DFT results

sulvanite-type Cu3TaSe4 (P-43m)
functional: rSCAN
mean atomic volume: 22.8 Å³/atom

MoN3Ti2 (#164)
functional: SevenNet-0 (machine-learned potential)
mean atomic volume: 9.8 Å³/atom